Calculated properties

compound, symmetry, case, method, result
Nb4C3N, "P-6m2, no. 187", -, MACE-MPA-0 (machine-learned potential), bulk modulus B 319 GPa
TiVZn6, "P4/mmm, no. 123", "neutral vanadium-on-Zn antisite (next to 4 Ti and 8 Zn), 32-atom cell, μ_i = μ_i(pure element)", MACE-MPA-0 (machine-learned potential), ΔE_f 0.81 eV